Crystal	System	Functional	Remark	¹⁷O quadrupolar coupling constant C_Q [MHz]
InGaZnO₄ (amorphous, low density, 5.53 g/cm³)	O atom (bonded to 1 In and 2 Ga; 2.51 Å from the defect) at an O vacancy (charge +2; the missing O was bonded to 2 In and 2 Ga; nearest metals In at 2.3 Å, Ga at 2.5 Å, In at 2.6 Å, Ga at 3.0 Å and Ga at 3.3 Å)	HSE06 on r²SCAN geometries	such values missed their lab check; a learned potential made the glass	5.21